DFT results

crystal & space group & system & functional & remark & result \\
\hline
Br1 Ir1 Se1 & Pmmn, No. 59 & - & r²SCAN-L & doubtful: it includes the strain energy of another functional's geometry & E_form -0.39 eV/atom \\
Al1 Ba1 F1 Te2 & P4/mmm, No. 123 & lattice fixed to that of BaScTe2F & HSE06 hybrid DFT & - & density of states within about 0.2 eV of the Fermi energy 0.199 states/eV per atom \\
V4InC2As & P-6m2 & - & PET-OMat-S (machine-learned potential) & - & arithmetic mean of the Voigt and Reuss shear moduli 106.3 GPa; isotropic Young's modulus in the Voigt–Reuss–Hill (VRH) scheme 261.3 GPa; second-order elastic constant C11 283.9 GPa; second-order elastic constant C12 88.04 GPa; second-order elastic constant C13 101.7 GPa; second-order elastic constant C33 296.0 GPa \\
Ca1 La1 Zn1 & I4mm, No. 107 & uniaxial [100] strain of -0.8% & r2SCAN meta-GGA & - & c-axis length 13.74 angstrom; crystal density 4.427 g/cc; mean NN distance 3.168 angstrom; smallest first-neighbour distance of zinc 3.164 angstrom; largest Zn–ligand distance in the first coordination shell 3.175 angstrom; mean transverse normal strain 0.203 % \\
NpN2 & Fm-3m & - & PET-OMat-S (machine-learned potential) & - & E_form -1.07 eV/atom \\
La3 Rh1 Te2 & I4/mmm, No. 139 & - & PET-OMat-S (machine-learned potential) & - & average volume per atom 32.2 Å^3/atom \\
C5H4N2O3S2 & P-1, No. 2 & - & HSE06+D3(BJ) & - & calculated minimum direct band gap 3.444 eV \\
Al1 Mg1 Nb1 Os1 & F-43m, No. 216 & - & r2SCAN meta-GGA & - & E_form -0.40 eV/atom \\
Pd1 Pt1 Te6 Zn1 & P312, No. 149 & - & r2SCAN meta-GGA & doubtful: it includes the strain energy of another functional's geometry & E_form -0.29 eV/atom \\
Ge3 Hf1 Nb2 Si3 & C2, No. 5 & - & HSE06 hybrid DFT & - & E_form -0.49 eV/atom \\
Co2 Se3 & P21/m, No. 11 & - & DFT (PBEsol) & - & average volume per atom 16.2 Å^3/atom \\
PdGeS2Se & C2/m & +1.5% biaxial strain in the (010) plane, other dimensions held & rev-vdW-DF2 & - & calculated band gap 1.01 eV \\
Al3 As6 In4 N1 & R3m, No. 160 & - & PET-OMat-S (machine-learned potential) & - & E_form -0.21 eV/atom \\
Co2 Ni5 Pt4 & Cm, No. 8 & lattice fixed to that of Ni5Co2Cu4 & r2SCAN meta-GGA & - & density of states within about 0.4 eV of the Fermi energy 0.897 states/eV per atom; spin polarization near the Fermi level -59.55 %; maximum local spin moment 1.985 μ_B \\
Cs2 F6 Ga1 K1 & Fm-3m, No. 225 & uniaxial [001] strain of +2% & HSE06 hybrid DFT & - & CBM effective mass 0.47 m_e \\
Co2 O3 Sr1 & Cmmm, No. 65 & sheared by +1.12% between the [001] and [010] axes & r2SCAN meta-GGA & - & density of states within about 0.2 eV of the Fermi energy 0.410 states/eV per atom; spin polarization near the Fermi level -47.73 %; energy difference ΔE with respect to the unstrained lattice 0.094 meV atom⁻¹; shear stress σs 0.208 GPa \\